DFT results

Q: What does r2SCAN meta-GGA give for Mg₃Ir in P6₃cm, No. 185 (structure optimized with r2SCAN)?
A: The mean Fermi velocity v_F is 7.03 ×10⁵ m/s.

Task: estimate the DFT (PBEsol) result for LiCaPb in P-6m2 (r2SCAN structure).
Answer: mean Fermi velocity v_F 4.56 ×10⁵ m/s

Q: What does r2SCAN meta-GGA give for MoNiP8 in P-31c (r2SCAN structure)?
A: The mean Fermi velocity v_F is 3.19 ×10⁵ m/s.

Task: estimate the r2SCAN meta-GGA result for LaIr₃B₂ in P6/mmm, No. 191 (structure optimized with r2SCAN).
Answer: mean Fermi velocity v_F 5.56 ×10⁵ m/s

Task: estimate the HSE06 hybrid DFT result for BaRu2Ge2 in Fddd (r2SCAN structure, axes a < b < c).
Answer: mean Fermi velocity v_F 3.22 ×10⁵ m/s

Q: What does r2SCAN + SOC give for Zr₆CoAs₂ in P6̄2m, No. 189 (structure optimized with r2SCAN)?
A: The mean Fermi velocity v_F is 3.29 ×10⁵ m/s.

Task: estimate the DFT (PBEsol) result for TiBe₁₂ in I4/mmm, No. 139 (structure optimized with r2SCAN).
Answer: mean Fermi velocity v_F 6.23 ×10⁵ m/s

Task: estimate the r2SCAN + SOC result for Pt₁₃In₉ in C2/m, No. 12 (r²SCAN geometry, b < c < a setting).
Answer: mean Fermi velocity v_F 4.75 ×10⁵ m/s

Task: estimate the LAK result for ScPtZn in Cmcm, No. 63 (crystal structure from r2SCAN, cell edges a, c, b in order of increasing length).
Answer: mean Fermi velocity v_F 6.76 ×10⁵ m/s

Task: estimate the DFT (PBEsol) result for Ta6S in P-1 (r2SCAN structure, axes a < c < b).
Answer: mean Fermi velocity v_F 2.41 ×10⁵ m/s

Task: estimate the HSE06 hybrid DFT result for CaBe₂Ge₂ in P4/nmm, No. 129 (structure optimized with r2SCAN).
Answer: mean Fermi velocity v_F 13.4 ×10⁵ m/s

Task: estimate the r2SCAN + SOC result for LaNiSn in Pnma, No. 62 (r²SCAN geometry, b < c < a setting).
Answer: mean Fermi velocity v_F 3.14 ×10⁵ m/s

Task: estimate the HSE06 hybrid DFT result for BaPtSn3 in I4mm (r2SCAN structure).
Answer: mean Fermi velocity v_F 8.54 ×10⁵ m/s

Task: estimate the HSE06 hybrid DFT result for L21 Pd₂ScAl (structure optimized with r2SCAN) (remark: the lattice has imaginary phonons at 295 K in one or more functionals).
Answer: mean Fermi velocity v_F 8.29 ×10⁵ m/s

Q: What does r2SCAN + SOC give for Ir₃Ge₇ in Im3̄m, No. 229 (structure optimized with r2SCAN)?
A: The mean Fermi velocity v_F is 4.10 ×10⁵ m/s.

Q: What does LAK give for filled β-Mn-type Mo₃Re₂C (structure optimized with r2SCAN)?
A: The mean Fermi velocity v_F is 2.08 ×10⁵ m/s.

Q: What does r2SCAN + SOC give for tetragonal Nb₄N₃ (structure optimized with r2SCAN)?
A: The mean Fermi velocity v_F is 6.56 ×10⁵ m/s.

Q: What does HSE06 hybrid DFT give for Pb2BiAuTe2S3 in Pmmn (r2SCAN structure, axes a < c < b) (remark: without dispersion, so weakly bound layers or chains may lie too far apart)?
A: The mean Fermi velocity v_F is 9.71 ×10⁵ m/s.

Q: What does DFT (PBEsol) give for La₃InC in Pm3̄m, No. 221 (structure optimized with r2SCAN)?
A: The mean Fermi velocity v_F is 3.46 ×10⁵ m/s.

Q: What does LAK give for La3Nb2N6 in I4/mmm (r2SCAN structure)?
A: The mean Fermi velocity v_F is 6.07 ×10⁵ m/s.

Task: estimate the r2SCAN meta-GGA result for CaAuGa in Pnma (r2SCAN structure, axes b < a < c).
Answer: mean Fermi velocity v_F 6.34 ×10⁵ m/s

Q: What does r2SCAN meta-GGA give for Ni3Sn-type LaAl3 in P63/mmc (r2SCAN structure)?
A: The mean Fermi velocity v_F is 6.03 ×10⁵ m/s.

Task: estimate the DFT (PBEsol) result for MnP-type IrSi in Pnma (r2SCAN structure, axes b < a < c) (remark: the lattice has imaginary phonons at 295 K in one or more functionals).
Answer: mean Fermi velocity v_F 4.71 ×10⁵ m/s

Q: What does r2SCAN meta-GGA give for ScCuSi in P6̄2m, No. 189 (structure optimized with r2SCAN)?
A: The mean Fermi velocity v_F is 4.25 ×10⁵ m/s.

Task: estimate the r2SCAN meta-GGA result for YNi₂Si₂ in I4/mmm, No. 139 (structure optimized with r2SCAN).
Answer: mean Fermi velocity v_F 5.44 ×10⁵ m/s

Q: What does LAK give for ScCd₃ in P6₃/mmc, No. 194 (structure optimized with r2SCAN)?
A: The mean Fermi velocity v_F is 5.92 ×10⁵ m/s.

Q: What does r2SCAN meta-GGA give for Hf2PbC in P63/mmc (r2SCAN structure)?
A: The mean Fermi velocity v_F is 7.69 ×10⁵ m/s.

Q: What does HSE06 hybrid DFT give for ZrCd in P4/nmm, No. 129 (structure optimized with r2SCAN)?
A: The mean Fermi velocity v_F is 6.21 ×10⁵ m/s.

Q: What does HSE06 hybrid DFT give for L12 TiPd3 in Pm-3m (r2SCAN structure)?
A: The mean Fermi velocity v_F is 5.16 ×10⁵ m/s.

Q: What does LAK give for CoB in Pnma (r2SCAN structure, axes b < c < a) (remark: it has a gap, or nearly one, in some functional, so may be no metal)?
A: The mean Fermi velocity v_F is 1.35 ×10⁵ m/s.

Q: What does LAK give for YPtGe in Pnma, No. 62 (at the r2SCAN equilibrium geometry, lattice constants ordered b < a < c)?
A: The mean Fermi velocity v_F is 6.11 ×10⁵ m/s.

Task: estimate the r2SCAN + SOC result for Cs₄Au₇Sn₂ in R3̄m, No. 166 (structure optimized with r2SCAN).
Answer: mean Fermi velocity v_F 5.40 ×10⁵ m/s